DFT results

When Ce8FeS17 (space group C2/m) is calculated with DFT-r2SCAN, the theoretical band gap is 0.12 eV. When K3Nb2S11 (space group #15) is calculated with DFT-HSE06, the theoretical band gap is 2.32 eV. When C6H3B3F9K3 (space group #2) is calculated with DFT-HSE06, the theoretical band gap is 5.77 eV. When CaBi2SnO8 (space group #65) is calculated with DFT-HSE06, the theoretical band gap is 1.00 eV. We ran DFT-HSE06 on Tl2CN2 (thallium carbodiimide) (space group #2) and found that its theoretical band gap is 2.11 eV. We ran DFT-r2SCAN on Ti4AuAlN2 (space group #187) and found that its theoretical band gap is 0.00 eV. We ran DFT-HSE06 on NaScCrCl6 (space group #15) and found that its theoretical band gap is 3.16 eV. We ran DFT-r2SCAN on ZrAu6Al (space group C2/m) and found that its theoretical band gap is 0.00 eV.